Calculated properties

am-SiO2 with a surface F concentration of 4.1 at./nm², C atom (bonded to 2 H and 2 C; C-C 1.52 to 1.53 Å) of intact adsorbed BuPO3H2, coverage 0.69 per nm² by r²SCAN ΔSCF on r²SCAN+rVV10 geometries (remark: its lab check passed, but had no case like this; one small patch, and a learned potential made the glass; the surface is metastable, as it has a lower form) → C 1s binding energy (referenced to the vacuum level of the adsorbate-free surface, calibrated to one measured line) 291.28 eV
OH-terminated α-Al2O3(1-102) with terminal and bridging OH densities of 4.1 and 4.1 nm⁻², respectively, C atom (in C5H7O2; bonded to H and 2 C) of reacted acetylacetone (enol) (split into C5H7O2 (on Al) and H (on O)), coverage 0.82 per nm² by r²SCAN ΔSCF on r²SCAN+rVV10 geometries (remark: other products may be lower) → C 1s binding energy (referenced to the vacuum level of the adsorbate-free surface, calibrated to one measured line) 289.57 eV
hydroxyl-terminated monoclinic HfO2 (-111) (terminal OH: 2.3 nm⁻², bridging OH: 2.3 nm⁻², H2O: 2.3 nm⁻²), C atom (in C4H12NSi; bonded to 3 H and C; one of 2 alike) of the adsorbed product of the step O-H* + SiH2(NEt2)2 → O-SiH2(NEt2)* + HNEt2, coverage 0.76 per nm² by PBEsol ΔSCF on r²SCAN+rVV10 geometries (remark: its lab check passed, but had no case like this; the product may have lower forms) → C 1s binding energy (referenced to the vacuum level of the adsorbate-free surface, calibrated to one measured line) 289.74 eV
bare Ir(111) slab, C atom (in C2H6Al; bonded to 3 H and Al) of the adsorbed product of the step AlHMe2 → AlMe2* + H*, coverage 0.98 per nm² by PBEsol ΔSCF on r²SCAN+rVV10 geometries (remark: its lab check passed, but had no case like this; the product may have lower forms) → EB(C 1s) (EF = 0, calibrated to one experimental line) 283.34 eV
bare monoclinic ZrO2(-111), C atom (in C3H9OSi; bonded to 3 H and Si; one of 3 alike) of reacted SiMe3(OH) (split into C3H9OSi (on Zr) and H (on O)), coverage 0.75 per nm² by r²SCAN ΔSCF on r²SCAN+rVV10 geometries (remark: its lab check passed, but had no case like this; other products may be lower) → C 1s binding energy (referenced to the vacuum level of the adsorbate-free surface, calibrated to one measured line) 289.17 eV
bare W(110) slab, C atom (bonded to 2 H and 2 C, and to W of the surface) of intact adsorbed tricarbonyl(1,3-cyclohexadiene)ruthenium, coverage 0.88 per nm² by PBEsol ΔSCF on r²SCAN+rVV10 geometries (remark: its lab check passed, but had no case like this; partly dissociated, with a bond stretched by over 18%) → EB(C 1s) (EF = 0, calibrated to one experimental line) 285.12 eV
bare (0001) β-Si3N4, C atom (bonded to 2 H, N and C; C-N 1.46 Å, C-C 1.53 Å; one of 3 alike) of intact adsorbed Hf(NEtMe)4, coverage 0.67 per nm² by r²SCAN ΔSCF on r²SCAN+rVV10 geometries (remark: its lab check passed, but had no case like this; the surface is metastable, as it has a lower form; partly dissociated, with a bond stretched by over 18%) → C 1s binding energy (referenced to the vacuum level of the adsorbate-free surface, calibrated to one measured line) 291.25 eV